DFT results

Task: estimate the r2SCANh result for W2Bi4O11Te (No. 13).
Answer: formation energy -1.7 eV/atom

Task: estimate the DFT (r2SCAN) result for TiTa4Ge3 (I4/mcm).
Answer: net magnetic moment 0.0 μB/atom